Computed values

| crystal | space group | case | theory | result |
|---|---|---|---|---|
| CuBGe4N4 | P-43m | - | DFT (PBEsol) | one-third of the trace of the high-frequency dielectric tensor 8.752; polarization-averaged long-wavelength refractive index 2.958; birefringence (ne − no) 0.000 |
| Ag6Ge2O7 | P21, no. 4 | +2% [001] uniaxial strain, lateral dimensions fixed | HSE06 hybrid DFT | average nearest-neighbor distance ⟨dNN⟩ 1.939 Å; d_min(Ge–first shell) 1.735 Å; largest Ge–ligand distance in the first coordination shell 1.799 Å |
| Pt4Ni4Ga | I4/mmm | - | MACE-MPA-0 (machine-learned potential) | frequency of the lowest Γ-point optical mode (negative values denote imaginary frequencies) 92.54 1/cm |
| ZrMo2 | Fd-3m, no. 227 | keeping the ZrCo2 lattice | WC | electronic DOS in a window of about ±0.2 eV centered on the Fermi energy 0.639 states/eV per atom |
| lithium hexafluorotantalate | P42/mcm, no. 132 | - | DFT (PBEsol) | elastic constant C13 15.49 GPa; elastic constant C33 51.48 GPa; elastic constant C44 5.42 GPa; ν_VRH 0.368; speed of sound (longitudinal, polycrystalline) 2.928 km s⁻¹; isotropic aggregate VS 1.339 km s⁻¹ |
| ZrMoN2 | R-3m, no. 166 | - | r2SCAN meta-GGA | ρ_calc 8.081 g cm⁻³; average nearest-neighbor distance ⟨dNN⟩ 2.228 Å; unit cell dimension a 3.198 Å; length of lattice vector c 14.98 Å; average Zr-site bond length (6 nearest neighbors) 2.228 Å |
| La3Rh4Ge4 | Immm, no. 71 | - | r2SCAN meta-GGA | largest Ge–ligand distance in the first coordination shell 2.507 Å |
| MoPd4 | I4/m, no. 87 | +2% (001) biaxial strain | MEAM (force field) | volume per atom 15.0 A^3/atom |
| Cd4ZnSe5 | I-4, no. 82 | -2.4% (001) biaxial strain | SCAN0 | calculated lowest direct band-gap energy E_dir 2.395 eV |
| Mg2IrZnO6 | R3, no. 146 | - | MACE-MPA-0 (machine-learned potential) | ΔHf -1.73 eV atom⁻¹ |
| Y2MnS4 | Fd-3m, no. 227 | +3% [001] uniaxial strain, lateral dimensions fixed | rSCAN | electron effective mass 0.30 m₀ |
| HfWTi2Si4 | Pmm2 | - | TPSS | electronic DOS in a window of about ±0.2 eV centered on the Fermi energy 0.482 states/eV per atom |
| PbSi7C2 | Cm, no. 8 | - | PET-OMat-S (machine-learned potential) | isotropic shear modulus μ (Hill approximation) 61.41 GPa; VRH-averaged elastic modulus E 152.2 GPa; ν_VRH 0.239; speed of sound (longitudinal, polycrystalline) 6.661 km s⁻¹; isotropic aggregate VS 3.902 km s⁻¹; ΘD (elastic) 495.1 K |
| MnAuCoGe | F-43m | - | r2SCAN meta-GGA | electronic DOS in a window of about ±0.2 eV centered on the Fermi energy 0.355 states/eV per atom; average vF 5.296 10⁵ m/s; DOS spin polarization near EF -40.87 %; highest spin magnetic moment among all atomic sites 4.085 μ_B |
| Cd2Zn4S2TeSe3 | Cm, no. 8 | -2% [001] uniaxial strain | r2SCAN meta-GGA | calculated bandgap 1.37 eV |
| CoNi4Ag3 | Cmm2, no. 35 | keeping the CoNi4Cu3 lattice | DFT (PBEsol) | electronic DOS in a window of about ±0.2 eV centered on the Fermi energy 1.066 states/eV per atom; DOS spin polarization near EF -66.54 %; highest spin magnetic moment among all atomic sites 1.544 μ_B |